Calculations on an additional Cl atom in a-Al60Ti40 (energetically preferred site, mean of the cells) with r2SCAN meta-GGA (remark: a most stable site has a host atom moved to another place, and a lower one may have been missed; a learned potential made the glass) yield a closest host-atom distance from Cl of 2.36 Å and a number of nearest neighbours of Cl of 4.7.
With r²SCAN+rVV10, we obtain for the band of the Si-O stretch of O bonded to Hf and Si (mixed with the Hf-O stretch of O bonded to Hf and Si; one mode per cell) at the reacting site before the step O-HfCl3* + H2Se → O-HfCl2(SeH)* + HCl (earlier: HfCl4 binds at O-H and loses Cl as HCl) on α-cristobalite SiO2(101) with 4.9 single silanols per nm² (1.6 nm² cell) (remark: not checked against measurements) an IR band intensity per simulation cell (electric field along the surface normal) of 340 km/mol.
Calculations on perovskite BaTiO3 with 2 Er for Ti and 1 O vacancy in 8 formula units (lowest arrangement found, stress-free, space group P1, pseudocubic axes a ≤ b ≤ c, single domain at 0 K and fixed strain) with DFT-LDA (remark: the same calculation in r2SCAN+rVV10 missed its lab check) yield a lowest principal static dielectric constant of 25.5, a principal static dielectric constant ε2 (ε1 ≤ ε2 ≤ ε3) of 30.6 and a highest principal value of the static permittivity tensor of 33.0.
Calculations on the reaction Zr-O + HBr → Zr-Br + H-O of one molecule with one Zr-O bond in ZrO2 in non-crystalline form (one scissile bond of 1.94 Å selected for a low-lying transition state, with 6 O around the target Zr and 2 Zr around the leaving O, whose other bond is at 150° to it) with PBE0-D3(BJ) on r²SCAN+rVV10 geometries (remark: a learned potential made the glass; the molecule falls apart with no barrier; the attacked bond doesn't fully break) yield a computed supercell band gap at Γ in the product state of 5.45 eV.
Calculations on the reaction SiCl4* → SiCl3* + Cl* on Si-terminated IrSi(011) (axes b < a < c) precovered with 2.5 CH2CHCH2 per nm² (1.57 nm² cell) with RPBE//rev-vdW-DF2 (remark: the barrier may be too high, as the path starts above the reactants' lowest state; the reactant is unbound in this method, so this means little) yield an ETS − EIS, with the adsorbed reactant as initial state of 1.78 eV.
Calculations on a Ga atom (bonded to 3 N at 1.95 to 2.00 Å; 1.9 Å from the defect's centre; 6.1 Å into the GaN from the interface at the Ga face (0001) of GaN) at an N vacancy (charge 0; spin moment 1 μB; 6.2 Å into the GaN from the interface at the N face (000-1) of GaN) in a stack of pseudomorphic Al0.25Ga0.75N on GaN(0001) with PBEsol ΔSCF on HSE06 geometries (remark: atoms' shifts narrowly missed their lab check; one small model of the interface; the alloy is an ordered stand-in) yield a contribution of initial-state effects to the gallium 2p XPS shift compared with the same atom without the defect of 0.36 eV and a Ga 2p chemical shift due to final-state effects, relative to the same atom in the defect-free system of -0.58 eV.
With DD-PBE0 on r²SCAN geometries, we obtain for Au interstitial in a-Al2O3 (lowest-energy site per supercell, averaged over supercells) (remark: not checked against measurements; a learned potential made the glass) a (+3/+2) level relative to the valence band maximum of 1.96 eV, a (+2/+1) level relative to the valence band maximum of 2.09 eV and a (+1/-1) level relative to the valence band maximum of 4.36 eV.
Calculations on Nb on Dy's site in Dy2O3 in Ia-3 (on the 8a site with 6 O neighbours at a mean 2.28 Å, with the pure elements as reservoirs) with rev-vdW-DF2 with HSE06 band edges (remark: the guest's 4f shell is frozen; not checked against measurements) yield a formation energy with the Fermi level at midgap of 1.59 eV and a ground-state defect charge for EF − EV = Eg/2 of 2 e.
Calculations on CH2 adsorbed on Rh(111) precovered with 3.0 CH2CHCH2 per nm² (1.01 nm² cell) with optB88-vdW//rev-vdW-DF2 (remark: the same calculation in rev-vdW-DF2 missed its lab check on clean surfaces) yield an energy of formation from CH4(g) and H2(g) of 0.90 eV and a shift in adsorption energy vs. the clean surface (positive if weaker) of 0.15 eV.
With rev-vdW-DF2, we obtain for adsorbed CF3C(O)CC(CF3)O on the Al/Cu-terminated (001) facet of the η2 phase of CuAl (lattice parameters a > c > b) (remark: this method missed its lab check) an energy of formation from H2O(g), CH4(g), HF(g) and H2(g) of 7.58 eV.
With binary-encounter-Bethe (BEB) theory on G0W0 levels//ωB97X-D3(BJ), we obtain for gaseous NbF5(SMe2) (name: (dimethyl sulfide)pentafluoroniobium) (remark: not checked against measurements) an electron-impact total ionization cross section (TICS) at 100 eV of 18.9 Å², an electron-impact total ionization cross section (TICS) at 200 eV of 16.3 Å², an electron-impact total ionization cross section (TICS) at 500 eV of 10.3 Å² and an electron-impact total ionization cross section (TICS) at 1000 eV of 6.43 Å².
Calculations on Mo at the coincidence interface of Ir(111) with Al-terminated α-Al2O3(0001) (most stable site, one solute atom per 0.77 nm², matched at 3:1 surface cells, rotated by 30°, Al2O3 strained by -1.1% and -1.1%) with r2SCAN meta-GGA (remark: an idealized interface, with no sites tried inside the Al2O3) yield a distance between the molybdenum solute and its closest iridium neighbor of 2.65 Å, a Bader charge of the molybdenum solute of 1.27 e and a Voronoi volume VV of solute Mo of 13.8 Å^3.
Calculations on the first transition state in the aqueous cleavage of the Zr-O bond of Zr(OH)3-OZr(OH)3 (a cluster model of ZrO2) by HF2⁻ (1 further explicit water, etchant at 1 mol/L, a path on which the metal first binds the new group; at this point: Zr-F forms) with ωB97M-V/SMD//B3LYP-D4 yield a WBI(Zr–O_leaving) of 0.88, an IAO atomic charge at the Zr centre of 1.79 e, an intrinsic atomic orbital (IAO) charge of the departing oxygen of -0.84 e and a Wiberg index of the developing Zr···F bond of 0.05.
With r²SCAN ΔSCF, we obtain for a Ga atom (neighbours O at 1.80, 1.85, 1.88 and 1.93 Å; nearest metal Ga at 2.76 Å; 2.39 Å from the defect) at an O vacancy (charge +2; the missing O was bonded to 2 Ga and 1 Zn; nearest metals Ga at 2.0 Å, Ga at 2.4 Å, Zn at 2.9 Å, Ga at 3.0 Å and Zn at 3.7 Å) in amorphous Ga-Zn mixed oxide with a molar Ga-to-Zn ratio of 2:1 (remark: not checked against measurements; a learned potential made the glass; includes a lasting rearrangement of the glass; without the cell's charged background, about 0.2 eV higher per unit of positive charge) a gallium 2p core-level binding energy minus its mean value in the film without defects of 0.65 eV.
With DD-RSH-CAM, we obtain for Be_{Si} in Si2CN4 in Aea2, No. 41 (remark: a charge may not be stable) a (+3/+2) level relative to the valence band maximum of 0.02 eV, a (+3/+2) level's depth below the conduction band minimum of 7.44 eV, a (+2/+1) level relative to the valence band maximum of 0.27 eV and a (+2/+1) level's depth below the conduction band minimum of 7.19 eV.
With ωB97M-V/SMD//B3LYP-D4, we obtain for water-induced Mo–O bond scission in aqueous MoO2(OH)-OMoO2OH (a molecular model of MoO3) (without additional explicit water molecules, etchant 1 mol L⁻¹, hydrolysis route) (remark: this method missed its lab check; includes the metal's uptake of water; the metal may hold too few waters; forms with a further bridge, which can be much lower, were left out) a Gibbs energy change ΔG for forming the prereaction complex from the separated reactants at 25 °C of 7.6 kJ/mol, a ΔGTS relative to the free reactants for Mo–O bond scission at 25 °C of 32.5 kJ/mol and a Gibbs free energy change from the separated reactants to the product complex at 25 °C of 28.1 kJ/mol.